Computed values

Compound, System, Theory, Remark, ¹⁷⁷Hf principal hyperfine coupling constant (smallest in magnitude) [MHz], ¹⁷⁷Hf A-tensor eigenvalue of intermediate magnitude [MHz], ¹⁷⁷Hf HFC principal value Aii (greatest in magnitude) [MHz]
monoclinic HfO2, "Ba substituting for Hf complexed with N substituting for O, charge +2, spin 1/2, on the O site with 3 Hf at a mean 2.08 Å, about C1 symmetry, nucleus: Hf with 7 O at 2.06 to 2.23 Å and 1 N at 2.67 Å, 2.67 Å from the atom with the most spin", HSE, the isotropic part lacks core polarization, 7.00, 7.70, 13.9